## Al [Fm-3m], (111) surface, 4.7 Å film
DFT (r2SCAN) results
specific surface energy: 0.90 J/m²
experimental value: Al (Fm-3m): mean surface energy 1.14 J/m² (in ultra high vacuum or helium)

## orthorhombic dicalcium cuprate (Ca$_{2}$CuO$_{3}$) [Immm], (001)-oriented surface, 6.0 Å film
r²SCAN+D3(BJ) results
remark: doubtful: it includes the strain energy of another functional's geometry
specific surface energy: 1.15 J/m²

## zinc-blende GaSb [F-43m], (110) surface, 12.8 Å film
PBE+D3(BJ) results
remark: doubtful: it includes the strain energy of another functional's geometry
specific surface energy: 0.69 J/m²

## hexagonal NiCo$_{2}$SiGe(11$\bar{2}$0) slab [P$\bar{6}$m2], 5.7 Å film
PET-OMat-S (machine-learned potential) results
specific surface energy: 1.67 J/m²